{"formula": "rhombohedral ScZr₃Fe₂Al₆", "sg": "R3m, rhombohedral", "xc": "r²SCAN", "mean formation energy of a set of vacancies [eV]": 2.08}
{"formula": "tetragonal NpZr₂C₂N", "sg": "P4/nmm, tetragonal", "xc": "GGA-PBEsol", "E_form [eV/atom]": -1.0}
{"formula": "monoclinic FeCoH", "sg": "P2/m, monoclinic", "xc": "r²SCAN", "remark": "the magnetic order is undecided", "max. atomic moment [μB]": 3.11, "μ0M [T]": 1.93, "abs(P(EF)) [%]": 41, "energy gain of the FM state over the most stable alternative spin configuration [meV per magnetic atom]": 0.0}
{"formula": "orthorhombic MoNiPd", "sg": "Pmmn, orthorhombic", "case": "(031) slab, NSP calculation", "xc": "r²SCAN", "WF [eV]": 4.9}